{"compound": "rhombohedral Ga5N2As2Sb", "space_group": "R3m", "method": "GGA-PBEsol", "volume per atom [A^3/atom]": 18.9}